First-principles data

[r²SCAN] Zn3Cd3SeSTe4 (Pm), 1:1 superlattice: mean distance from S to its 4 nearest neighbours = 2.547 Å, mean distance from Se to its 4 nearest neighbours = 2.612 Å
[HSE06] CoNb2 (I4/mcm): calculated band gap = 0.00 eV
[vdW-DF2] Li2SrO2 (I4_1/amd) (remark: doubtful): hole mass (harmonic mean over directions) = 1.874 m_e
[LDA] SnAt2, two-dimensional crystal, 180°-twisted bilayer, At-on-At stacking: electron affinity = 4.12 eV
[rSCAN] InHg2LiSe2S2 (C2), 1:1 superlattice: volume = 25.9 Å³/atom
[LDA] Pb2Co3Ba (P6/mmm) (remark: doubtful): net moment = 0.09 μB/atom
[r²SCAN] In2Ag3Au3Sb2 (Pmm2), 1 + 1 superlattice: mean distance from Ag to its 9 nearest neighbours = 2.931 Å
[r²SCAN] SnAg3 (Imm2): reflectance at 589 nm = 75.72 %, refractive index at 589 nm = 1.806, extinction coefficient at 589 nm = 4.677, refractive index at 193 nm = 0.923, extinction coefficient at 193 nm = 1.581
[HSE06] V2TaZrGe2 (P4mm) (remark: doubtful: it includes the strain energy of another functional's geometry): energy of formation = -0.67 eV/atom
[AM05] BiPdCs2Sb (C2/m), 2:2 superlattice (remark: doubtful: it includes the strain energy of another functional's geometry): energy of formation = -0.51 eV/atom
[PBEsol+DMFT] vanadium ditelluride (P-3m1): largest lasting moment of a d shell in the paramagnet = 1.230 μB, largest instantaneous moment of a d shell = 2.208 μB, mass enhancement of the quasiparticles = 2.218
[RPA@r2SCAN] ScRh2NiC (P4/mmm): energy of formation = -0.40 eV/atom